r2SCAN on r2SCAN+rVV10 geometries predicts that a free-standing (001) film of 6 cation layers cut from polar orthorhombic (Pca21) HfO2 (polar axis c, with 3 H2O taken up on each face per 26 Å² cell, faces named by its polarization as cut) (remark: not checked against measurements; the film left that phase as it relaxed, and what it became depends on the search; some molecules are loosely bound and turn easily; sensitive to the arrangement of H) has a vacuum level difference between the polar faces (positive minus negative) of -1.28 eV.